Computed values

At the r²SCAN+rVV10 level, a surface Si atom (bonded to 3 N, and to O of the adsorbate; 0.1 Å below the adsorbate-free surface's top heavy atom) beside reacted MeOH (split into CH3O (on Si) and H (on N)) on bare β-Si3N4(0001) (coverage 0.67 per nm²) (remark: the surface is metastable, as it has a lower form; other products may be lower) shows a min. Si-N bond distance of 1.71 Å, a length of the longest silicon–nitrogen bond of 1.80 Å and a length of the Si-O bond to the adsorbed species of 1.60 Å.

At the RPBE//rev-vdW-DF2 level, platinum (111) substrate carrying an adsorbed layer of atomic iodine (1.29 nm² of surface per periodic cell) shows a mean energy of formation per adsorbate from I2(g) at 5.4 per nm² of -0.83 eV, a mean energy of formation per adsorbate from I2(g) at 6.2 per nm² of -0.72 eV and a mean energy of formation per adsorbate from I2(g) at 7.0 per nm² of -0.65 eV.

At the DFT-HSE06 level, substitutional tin on the silicon site (Sn<sub>Si</sub>) in alpha-quartz SiO<sub>2</sub> (minimum-energy configuration at every charge state) (remark: not checked against measurements) shows a defect relaxation volume for q = 0 of 13.4 Å³, a slope of the defect formation energy versus biaxial strain in the (001) plane (tensile positive) for charge state 0 of -49 meV/%, a rate of change of the formation energy with uniaxial-stress tensile strain along [100], q = 0, lowest value over orientations of -39 meV/% and a maximum ∂E<sub>form</sub>/∂ε over orientations, uniaxial tension along [100] with lateral relaxation, charge state 0 of 7 meV/%.

According to r²SCAN+rVV10, SiCl<sub>4</sub> on clean Co(0001) (molecular adsorbate, areal density 1.19 nm⁻²) (remark: at best metastable, as a reacted form is lower in r2SCAN+rVV10) has a min. nonbonded d(Cl···Co), Cl in adsorbate, Co in surface of 3.19 Å and a largest-magnitude change in Si-Cl bond length on adsorption (signed) of 0.005 Å.